Crystal & System & Method & Remark & Log10 of the equilibrium fractional coverage by the intact molecule, ignoring reactions (250 °C) \\
\hline
non-crystalline HfO$_{2}$ with 6.7 surface OH groups per square nanometer & tetrakis(dimethylamido)hafnium adsorbed on a full inhibitor layer of (dimethylamino)dimethyl(3,3,3-trifluoropropyl)silane (bound by SiMe2(C2H4CF3)(NMe2) + H* → SiC5H10F3* + C2H7N; 1.7 per nm²), less one molecule per cell,, lateral cell area 1.19 nm², under 10 Pa of gas & transition-state theory on ωB97M-V//r2SCAN+rVV10 & not checked against measurements; one patch of a glass that a learned potential made; with estimated vibrations & -2.5 \\
bare W(110) surface & bis(acetylacetonato)dioxomolybdenum adsorbed on a full inhibitor layer of aniline (bound by aniline → C6H6N* + ½ H2; 2.7 per nm²), less one molecule per cell,, lateral cell area 1.48 nm², under 10 Pa of gas & transition-state theory on rev-vdW-DF2//r2SCAN+rVV10 & not checked against measurements; with estimated vibrations & 0.0 \\
bare Cu(111) surface & tricarbonyl(1,3-cyclohexadiene)ruthenium adsorbed on a full inhibitor layer of aniline (bound by aniline → C6H6N* + ½ H2; 5.4 per nm²), less one molecule per cell,, lateral cell area 1.48 nm², under 10 Pa of gas & transition-state theory on rev-vdW-DF2//r2SCAN+rVV10 & not checked against measurements; with estimated vibrations & -10.6 \\
TiN (100), bare & H2 adsorbed on a full inhibitor layer of butanal (bound by butanal → C4H7O* + ½ H2; 5.6 per nm²), lateral cell area 1.78 nm², under 10 Pa of gas & transition-state theory on r2SCAN+rVV10 & this method missed its lab check on layers' densities and losses & -9.7 \\
(101) surface of α-cristobalite SiO$_{2}$ with 4.9 Si–H bonds per nm² & methoxo(methyl)bis(methylcyclopentadienyl)hafnium adsorbed, lateral cell area 1.63 nm², under 10 Pa of gas & transition-state theory on rev-vdW-DF2//r2SCAN+rVV10 & not checked against measurements & -9.8 \\
bare Ru(0001) surface & tetrakis(dimethylamido)hafnium adsorbed on a full inhibitor layer of phenol (bound by phenol → C6H5O* + ½ H2; 2.5 per nm²), lateral cell area 1.57 nm², under 10 Pa of gas & transition-state theory on optB88-vdW//r2SCAN+rVV10 & not checked against measurements; with estimated vibrations & -6.2 \\